## TiNbMo4 [Cmmm], (010) surface, 14.3 Å film
GGA-PBEsol results
surface energy γ: 4.10 J/m2

## La3GeS2 [P-3m1], (11-20) surface, 4.2 Å film
GGA-PBEsol results
electron work function: 2.64 eV

## Pb4SnS5 [C2/m], (110) surface, 7.8 Å film
HSE06 results
surface energy γ: 0.29 J/m2

## Zn2La2AsSbO2 [P4mm]
HSE06 results
computed widest DOS gap near the Fermi level E_F: 0.917 eV
computed energy gap between occupied and unoccupied states: 0.917 eV

## ordered RbKAgAs0.25P0.75 [Cm]
r²SCAN results
conduction-band effective mass: 0.40 m0

## NiMg11Sr [C2/m], V_{Mg}^0 defect (next to 12 Mg, 1 Ni and 1 Sr), 52-atom supercell
r²SCAN results
mean outward NN displacement Δr around the defect: -0.167 Å
maximum host-atom displacement: 2.393 Å

## CuPd3Se6 [R3], C_{Se} defect (site 1 of 2), 1 in every 24 substituted
r²SCAN results
DOS within ~0.4 eV of E_F: 0.459 states/eV per atom

## MgBaS2, (001) film, approximately 9 Å thick, indexed in the ordered unit cell, with Sr on the outermost Ba sites
HISS results
computed minimum direct band gap: 3.929 eV

## Tl2PdCl6 (111) surface [Fm-3m], 11.2 Å thick layer
HSE06 results
EA: 5.37 eV

## GaIr2LaGe [P4/nmm], Ga_{Ge}^0 defect, 30-atom supercell
GGA-PBEsol results
DOS within ~0.4 eV of E_F: 0.565 states/eV per atom

## MnFe3 [P63/mmc], (0001) surface, 9.7 Å film
GGA-PBEsol results
remark: doubtful
magnetization M: 0.27 μ_B/atom

## AgCuSnTe3 [P21/m], (010) surface, 4.3 Å film
GGA-PBEsol results
EA: 4.46 eV

## Sn2In3Ni5 (010) surface [Cmcm], 12.7 Å thick layer
r2SCAN+rVV10 results
electron work function: 4.65 eV

## monoclinic barium bismuth oxide [C2/m]
rSCAN results
computed bandgap: 0.26 eV

## PtSnHfSe6, sheet
r²SCAN results
lattice parameter a: 6.498 Å
height difference Δz between the highest and lowest atoms: 3.028 Å

## Ti2ScKO6 [C2/c]
MACE-MPA-0 (machine-learned potential) results
lowest Γ-point phonon frequency excluding acoustic modes (imaginary reported as negative): 33.21 cm-1